DFT results

compound & space group & case & method & result \\
\hline
Na2SrSbH & #127 & - & r²SCAN+rVV10 & V/N 24 A^3/atom \\
LaTaSiO6 & P312 & - & HSE06 hybrid DFT & computed band gap Eg 5.3 eV \\
AcZn3N3 & P63/m & - & r2SCAN meta-GGA & CBM effective mass 0.23 mₑ \\
Ca3SbP & #221 & - & an independent-particle absorption spectrum (r²SCAN+rVV10, shifted to HSE06's gap) & maximum theoretical power conversion efficiency (PCE) of a solar absorber layer 50 nm thick 20.5 %; birefringence at 589 nm 0.000; n(589 nm) 3.63; computed optical absorption edge minus bandgap 0.06 eV \\
LiSrP & #62 & gap: HSE06, wavelength: 589, thickness: 500 & r²SCAN+rVV10 with independent particles and HSE06's gap, at long wavelengths & long-wavelength refractive index (IPA) 2.66; Δn(ω→0) in the IPA 0.040 \\
GeF3 & #14 & - & r2SCAN meta-GGA & shear modulus 13 GPa; Young's modulus of elasticity 33 GPa \\
BaPdB2O5 & #5 & - & r2SCAN meta-GGA & ΔEf -2.3 eV per atom \\
hafnium triselenide & #11 & temperature: 300 & Boltzmann equation in PET-MAD, on a structure that the potential relaxed and DFT didn't & relative coherence contribution to the lattice thermal conductivity at room temperature (BTE, machine-learned potential) 3 %; relative weight of the four-phonon channel in the scattering of phonons that carry heat, from MLIP-based Boltzmann transport at room temperature 13 %; thermal-conductivity-weighted median phonon mean free path at room temperature from the BTE with a machine-learning interatomic potential 35.6 nm \\